{"compound": "pristine W(110)", "system": "inhibitor layer of 1,3-dimethylimidazol-2-ylidene (bound by IMe → C5H7N2* + ½ H2), 1.48 nm² surface unit cell", "method": "rev-vdW-DF2//r2SCAN+rVV10", "remark": "r2SCAN+rVV10 missed its lab check on layers' densities and losses; the full layer is bonded otherwise than a lone molecule", "reaction energy per additional molecule on increasing the coverage from 2.7 to 3.4 nm⁻² [eV]": -1.79, "reaction energy per additional molecule on increasing the coverage from 3.4 to 4 nm⁻² [eV]": -0.98}
{"compound": "pristine m-HfO2(-111)", "system": "ordered monolayer of the alcohol C12H26O (R-OH → RO* + H*, R = dodecyl, H* on a surface anion)", "method": "rev-vdW-DF2", "remark": "not checked against measurements; a small difference, which magnifies errors; at one density or more, protons moved, so the layer isn't quite the equation's product", "grafting energy per additional molecule between grafting densities of 2.29 and 4.58 nm⁻² (negative = favourable) [eV]": -2.1}
{"compound": "methylated a-SiO2 (SiOCH model) with 2.8 Si-CH3 and 1.4 OH per nm²", "system": "inhibitor layer of (dimethylamino)dimethyl(3,3,3-trifluoropropyl)silane (bound by SiMe2(C2H4CF3)(NMe2) + H* → SiC5H10F3* + C2H7N), 1.45 nm² surface unit cell", "method": "rev-vdW-DF2//r2SCAN+rVV10", "remark": "r2SCAN+rVV10 missed its lab check on layers' densities and losses; another form might fill its gaps; one patch of a glass that a learned potential made; the slab may have a lower form", "reaction energy per additional molecule on increasing the coverage from 0 to 0.7 nm⁻² [eV]": -1.11, "reaction energy per additional molecule on increasing the coverage from 0.7 to 1.4 nm⁻² [eV]": 0.30}
{"compound": "clean ruthenium (0001) surface", "system": "ordered monolayer of the carboxylic acid C9H18O2 (R-COOH → RCOO* + ½ H2, R = octyl)", "method": "r2SCAN+rVV10 on rev-vdW-DF2 geometries", "remark": "not checked against measurements; a small difference, which magnifies errors", "grafting energy per additional molecule between grafting densities of 3.97 and 4.54 nm⁻² (negative = favourable) [eV]": -2.8, "grafting energy per additional molecule between grafting densities of 4.54 and 5.29 nm⁻² (negative = favourable) [eV]": -1.2}
{"compound": "bare Cu(111)", "system": "inhibitor layer of acetic acid (bound by AcOH → C2H3O2* + ½ H2), 1.48 nm² cell", "method": "RPBE//r2SCAN+rVV10", "remark": "r2SCAN+rVV10 missed its lab check on layers' densities and losses", "reaction energy per additional molecule on increasing the coverage from 0 to 0.7 nm⁻² [eV]": 0.19, "reaction energy per additional molecule on increasing the coverage from 0.7 to 1.3 nm⁻² [eV]": 0.25, "reaction energy per additional molecule on increasing the coverage from 1.3 to 2 nm⁻² [eV]": 0.33, "reaction energy per additional molecule on increasing the coverage from 2 to 2.7 nm⁻² [eV]": 0.27, "reaction energy per additional molecule on increasing the coverage from 2.7 to 4 nm⁻² [eV]": 0.38, "reaction energy per additional molecule on increasing the coverage from 4 to 4.7 nm⁻² [eV]": 0.43}
{"compound": "hydroxylated α-Al2O3(0001) surface with 15.3 bridging OH groups per nm²", "system": "ordered monolayer of the silanetriol C12H28O3Si (O-H* + R-Si(OH)3 → O-Si(OH)2R* + H2O, R = dodecyl)", "method": "BEEF-vdW on rev-vdW-DF2 geometries", "remark": "not checked against measurements; the silanes aren't cross-linked; a small difference, which magnifies errors", "grafting energy per additional molecule between grafting densities of 3.41 and 5.11 nm⁻² (negative = favourable) [eV]": 0.5}
{"compound": "pristine Mo(110)", "system": "inhibitor layer of butanal (bound by butanal → C4H7O* + ½ H2), 1.54 nm² surface unit cell", "method": "r2SCAN+rVV10", "remark": "this method missed its lab check on layers' densities and losses", "reaction energy per additional molecule on increasing the coverage from 0 to 0.7 nm⁻² [eV]": -2.38, "reaction energy per additional molecule on increasing the coverage from 0.7 to 1.3 nm⁻² [eV]": -2.35, "reaction energy per additional molecule on increasing the coverage from 1.3 to 2 nm⁻² [eV]": -2.38, "reaction energy per additional molecule on increasing the coverage from 2 to 2.6 nm⁻² [eV]": -2.37, "reaction energy per additional molecule on increasing the coverage from 2.6 to 3.9 nm⁻² [eV]": -1.56, "reaction energy per additional molecule on increasing the coverage from 3.9 to 4.6 nm⁻² [eV]": -0.57}
{"compound": "clean TiN(100) surface", "system": "ordered monolayer of the phosphonic acid C8H19O3P (R-PO(OH)2 → RPO3* + H2, R = octyl)", "method": "r2SCAN+rVV10 on rev-vdW-DF2 geometries", "remark": "not checked against measurements; a small difference, which magnifies errors", "grafting energy per additional molecule between grafting densities of 3.20 and 3.74 nm⁻² (negative = favourable) [eV]": -1.8, "grafting energy per additional molecule between grafting densities of 3.74 and 4.48 nm⁻² (negative = favourable) [eV]": -3.0}
{"compound": "bare Co(0001)", "system": "ordered monolayer of the phosphonic acid C11H25O3P (R-PO(OH)2 → RPO3H* + ½ H2, R = undecyl)", "method": "optB88-vdW on rev-vdW-DF2 geometries", "remark": "not checked against measurements; a small difference, which magnifies errors", "grafting energy per additional molecule between grafting densities of 3.17 and 3.81 nm⁻² (negative = favourable) [eV]": -3.0, "grafting energy per additional molecule between grafting densities of 3.81 and 4.76 nm⁻² (negative = favourable) [eV]": -3.3}
{"compound": "amorphous Si3N4 surface with 4.3 NH2 nm⁻² and 4.3 NH nm⁻²", "system": "inhibitor layer of hexanethiol (bound by HexSH → C6H13S* + H*, opening a bond of the surface), 1.16 nm² surface unit cell", "method": "optB88-vdW//r2SCAN+rVV10", "remark": "r2SCAN+rVV10 missed its lab check on layers' densities and losses; one patch of a glass that a learned potential made; sensitive to the site; the slab has a lower form; this layer may not form", "reaction energy per additional molecule on increasing the coverage from 0 to 0.9 nm⁻² [eV]": -1.68, "reaction energy per additional molecule on increasing the coverage from 0.9 to 1.7 nm⁻² [eV]": -1.25, "reaction energy per additional molecule on increasing the coverage from 1.7 to 2.6 nm⁻² [eV]": -0.84, "reaction energy per additional molecule on increasing the coverage from 2.6 to 3.4 nm⁻² [eV]": -0.27}
{"compound": "pristine m-WO3(001)", "system": "ordered monolayer of the sulfonic acid C18H38O3S (R-SO3H → RSO3* + H*, R = octadecyl, H* on a surface anion)", "method": "optB88-vdW on rev-vdW-DF2 geometries", "remark": "not checked against measurements; a small difference, which magnifies errors; at one density or more, protons moved, so the layer isn't quite the equation's product", "grafting energy per additional molecule between grafting densities of 1.84 and 3.69 nm⁻² (negative = favourable) [eV]": -3.6}
{"compound": "bare anatase TiO2(101)", "system": "ordered monolayer of the sulfonic acid C18H38O3S (R-SO3H → RSO3* + H*, R = octadecyl, H* on a surface anion)", "method": "r2SCAN+rVV10 on rev-vdW-DF2 geometries", "remark": "not checked against measurements; a small difference, which magnifies errors", "grafting energy per additional molecule between grafting densities of 2.58 and 3.45 nm⁻² (negative = favourable) [eV]": -2.8, "grafting energy per additional molecule between grafting densities of 3.45 and 5.17 nm⁻² (negative = favourable) [eV]": -2.6}
{"compound": "amorphous Ta2O5 surface with an OH density of 4.7 nm⁻²", "system": "inhibitor layer of butanethiol (bound by BuSH + OH* → C4H9S* + H2O), 1.27 nm² surface unit cell", "method": "rev-vdW-DF2//r2SCAN+rVV10", "remark": "r2SCAN+rVV10 missed its lab check on layers' densities and losses; one patch of a glass that a learned potential made; the full layer is unfavourable at 200 °C and 100 Pa; the slab has a lower form", "reaction energy per additional molecule on increasing the coverage from 2.4 to 3.1 nm⁻² [eV]": -0.05, "reaction energy per additional molecule on increasing the coverage from 3.1 to 3.9 nm⁻² [eV]": 0.43}